Simulation summary

| compound | case | functional | remark | vertical (Franck–Condon) +2 → +1 transition level above the VBM [eV] | vertical transition level (+2 → +1), depth below the conduction band minimum [eV] |
|---|---|---|---|---|---|
| a-Si0.4286N0.5714 | zinc interstitial (Zn_i), mean value for the sites sampled | HSE06 hybrid DFT | this method missed its lab check in oxides; a learned potential made the glass; only 1 of 6 sites gave a value | 3.02 | 0.89 |